baddeleyite (ZrO2), substitutional Ga on the Zr site (Ga_Zr), μ_tot(q = 0) = 1 μB, μ_tot(q = -1) = 0 μB by HISS + one-dimensional multiphonon theory with HSE06 coupling (remark: the same atoms are lower as another defect; the carrier changes its orbital on the way; the host also self-traps holes; from an extrapolated curve; near or past the s-wave limit, so it only shows fast capture; such values missed their lab check badly, and real capture can be far faster) → hole capture cross-section σ_p at 300 K via direct multiphonon emission, defect charge q = -1 before capture 8.5e-13 cm²
monoclinic HfO2 [P21/c], substitutional Ca on the Hf site adjacent to H in an interstitial position (Ca_Hf–H_i), net spin moment: 1 μB for charge -2, 0 μB for charge -3, metastable defect configuration for charge -2 by DD-r2SCAN + one-dimensional multiphonon theory with HSE06 coupling (remark: one charge is never the lowest (negative U); the pair isn't bound at some charges; depends on where the coupling is taken; such values missed their lab check badly, and real capture can be far faster) → direct multiphonon-emission cross section for conduction-band electron capture at 300 K, q = -2 1.3e-19 cm²